Q: What does MACE-MPA-0 (machine-learned potential) give for Al1 In1 O4 Zn1 in R3m?
A: The volume per atom is 12 Å3/atom.

Q: What does r²SCAN+D3(BJ) give for an atomically thin sheet of 2H-NbS2 (2L)?
A: The mean nearest-neighbour distance is 2.473 angstrom, the distance between the outermost atomic planes is 9.223 angstrom and the avg. interlayer spacing is 6.115 angstrom.

Task: estimate the DFT-PBEsol result for the (100) surface of Ge1 O4 Zr1 in I-4m2 (t_film = 3.9 Å) (remark: doubtful: it includes the strain energy of another functional's geometry).
Answer: surface energy per unit area 0.8 J m⁻²

Q: What does DFT-PBE give for Ge1 Si3 in R3m?
A: The calculated largest Eg near the Fermi energy is 0.605 eV and the calculated gap between the highest occupied and lowest unoccupied levels is 0.605 eV.